orthorhombic Sr3GeO4 (No. 38) / hybrid DFT (HSE06) (remark: without LO-TO splitting) / top optical phonon 572 cm⁻¹
trigonal Cd2Mg2SSe3 (No. 156) / HSE12 (remark: without LO-TO splitting) / top optical phonon 358 cm⁻¹
rhombohedral Bi2Te3, +1.5% uniaxial strain along [11-20] / rev-vdW-DF2 (remark: without LO-TO splitting) / top optical phonon 137 cm⁻¹ [experiment: unstrained Bi2Te3 (R-3m): highest zone-centre phonon 134 cm⁻¹ (single crystal, 298 K, A1g Raman mode, bulk, Raman spectroscopy)]
cubic Pt3Rh (No. 221), at 6 GPa / HSE12s+SOC (remark: without LO-TO splitting) / top optical phonon 220 cm⁻¹
rhombohedral Ge3Sc2SeTe5 (No. 160) / r²SCAN+rVV10 (remark: without LO-TO splitting) / top optical phonon 260 cm⁻¹
CSe2 (Cmce), at 1.5 GPa / r²SCAN+D3(BJ) (remark: without LO-TO splitting) / top optical phonon 1312 cm⁻¹
tetragonal Pb2TiNbO6 (No. 123), +2% biaxial strain in the (001) plane / DFT (PBEsol) (remark: without LO-TO splitting) / top optical phonon 666 cm⁻¹
Al2TeSe4 (I4/m) / PET-OMat-S (machine-learned potential) (remark: without LO-TO splitting) / top optical phonon 401 cm⁻¹